With transition-state theory on optB88-vdW//r2SCAN+rVV10, we obtain for pyrrole adsorbed on amorphous SiO2 with 4.1×10¹⁴ OH/cm² (1.45 nm² periodic slab model) (remark: not checked against measurements; one patch of a glass that a learned potential made; the reference surface relaxed to a lower form; the slab has a lower form) an Arrhenius activation energy of molecular desorption at 250 °C of 0.92 eV, a log10 k_des (k_des in s⁻¹) for desorption of the intact molecule at 150 °C of 5.2, a log10 k_des (k_des in s⁻¹) for desorption of the intact molecule at 250 °C of 7.4, a log10 k_des (k_des in s⁻¹) for desorption of the intact molecule at 350 °C of 8.8 and a log10 k_des (k_des in s⁻¹) for desorption of the intact molecule at 450 °C of 9.8. Calculations on tricarbonyl(trimethylenemethane)ruthenium adsorbed on a full inhibitor layer of benzenethiol (bound by PhSH → C6H5* + S* + ½ H2; 1.9 per nm²), less one molecule per cell, on bare Ru(0001) (1.57 nm² cell) with transition-state theory on rev-vdW-DF2//r2SCAN+rVV10 (remark: not checked against measurements; with estimated vibrations) yield an Arrhenius activation energy of molecular desorption at 250 °C of 3.36 eV, a log10 k_des (k_des in s⁻¹) for desorption of the intact molecule at 150 °C of -21.8, a log10 k_des (k_des in s⁻¹) for desorption of the intact molecule at 250 °C of -14.2 and a log10 k_des (k_des in s⁻¹) for desorption of the intact molecule at 350 °C of -9.0. Calculations on triethylaluminium adsorbed on a-Si3N4 with an areal density of 4.3 per nm² for NH2 and 4.3 per nm² for NH (1.16 nm² periodic slab model) with transition-state theory on ωB97M-V//r2SCAN+rVV10 (remark: not checked against measurements; one patch of a glass that a learned potential made; the slab has a lower form) yield an Arrhenius activation energy of molecular desorption at 250 °C of 1.77 eV, a log10 k_des (k_des in s⁻¹) for desorption of the intact molecule at 150 °C of -1.5, a log10 k_des (k_des in s⁻¹) for desorption of the intact molecule at 250 °C of 2.5, a log10 k_des (k_des in s⁻¹) for desorption of the intact molecule at 350 °C of 5.2 and a log10 k_des (k_des in s⁻¹) for desorption of the intact molecule at 450 °C of 7.2.